Within DFT-PBEsol, the band of the rock of SiH2 bonded to Cl and Ge (one mode per cell) at the reacting site after the step SiH2Cl2(g) → SiH2Cl* + Cl* (at two bonded surface atoms (bare Ge and bare Ge)) on otherwise H-covered Si(110) (1.3 nm² cell) (remark: not checked against measurements; the product may have lower forms) is found to have an absolute IR intensity A per cell (E-field perpendicular to the surface) of 0.5 km/mol.
The band of the antisymmetric Si-O stretch of O bonded to two Si (the 2nd highest in wavenumber of 3 such; one mode per cell) on amorphous SiO2 with 2.1 OSiMe3/nm² and 2.1 OH/nm² (slab model with a cell area of 1.5 nm²) was studied in DFT-PBEsol (remark: not checked against measurements; one small patch, and a learned potential made the glass; rough, from few k-points), where its IIR per cell (in-plane, x + y) equals 55 km/mol.